First-principles data

Calculations on Zn2PCl (P3m1) (+1.5% biaxial strain in the (0001) plane) with PBEsol+D3(BJ) yield a calculated band gap E_g of 0.0 eV.